Task: estimate the PET-MAD-S 1.6 (machine-learned potential) result for SbSe2 (Pa-3) (remark: doubtful: it includes the strain energy of another functional's geometry).
Answer: E_f 0.02 eV per atom

Q: What does r²SCAN give for Ga3AlN2As2 (Pm)?
A: The average distance from the As site to its 4 nearest neighbors is 2.403 Å.

Q: What does HSE give for Pb₅Hf₃Ti₂O₁₅ (#160) (at 15 GPa)?
A: The calculated lowest direct band-gap energy E_dir is 3.751 eV.

Task: estimate the GGA-PBEsol result for Hf4Co2NiPt (Pm) (at 10 GPa).
Answer: N(E) within ~0.2 eV of EF 0.652 states/eV per atom

Task: estimate the r2SCAN+D3(BJ) result for C₂N₄O₄S₃ (#15).
Answer: harmonic average of the effective mass of holes over crystal directions 3.264 m_0

Q: What does HSE03 give for Mg₂RhAl₃ (#166)?
A: The lowest zone-center optical phonon frequency (negative if imaginary) is 98.73 cm-1.

Q: What does rMS-RPBEl give for Ir₄Mn (#12)?
A: The N(E) within ~0.4 eV of EF is 0.835 states/eV per atom and the maximum local spin moment is 3.060 μB.

Task: estimate the GGA-PBEsol result for AgAl₃In₂Se₈ (#81).
Answer: volume per atom 25.6 Å³/atom

Q: What does rVV10 give for GaNBr (C2/m)?
A: The average Br-site bond length (first coordination sphere) is 2.877 Å.

Task: estimate the DFT-LDA result for Cu₇Sn (#225).
Answer: calculated energy band gap 0.00 eV

Q: What does r²SCAN give for Na₂Cd₂GeSn (#187) (in the Na₂Zn₂GeSn lattice)?
A: The R(589 nm) is 34.85 %, the real part of the complex refractive index at 589 nm is 1.754, the extinction coefficient κ (λ = 589 nm) is 1.784, the real part of the complex refractive index at 193 nm is 0.807 and the extinction coefficient κ (λ = 193 nm) is 1.975.

Task: estimate the GGA-PBEsol result for Mg₂CdZnTe₄ (#6).
Answer: electron effective mass m* 0.11 m_0

Task: estimate the GGA-PBEsol result for stillwellite-type lead borophosphate (at 3 GPa).
Answer: calculated lowest direct band-gap energy E_dir 4.701 eV

Q: What does SOGGA give for RbKNaSb (P63mc)?
A: The electron effective mass m* is 0.10 m_0.

Task: estimate the r²SCAN result for Mg₃IrO₆ (#148) (biaxially strained by -1% in the (0001) plane).
Answer: N(E) within ~0.4 eV of EF 0.621 states/eV per atom, energy relative to the unstrained structure 1.794 meV/atom and ⟨σ∥⟩ (tension positive) -2.480 GPa

Q: What does GGA-PBEsol give for CoSnTe (P21/c)?
A: The volume per atom is 19.9 Å³/atom.